crystal, case, functional, remark, shortest bond length Co-Si [Å], longest bond length Co-Si [Å], bond length Co-Ti (to the adsorbate) [Å]
clean CoSi2(111) with the surface stacking sequence Si/Co/Si, "surface Co atom (bonded to 7 Si, and to Ti of the adsorbate; 0.6 Å below the adsorbate-free surface's top heavy atom) beside reacted TiI4 (split into I3Ti (on Co and Si) and I (on Co and Si)), coverage 0.91 per nm²", r2SCAN+rVV10, other products may be lower, 2.21, 2.34, 2.67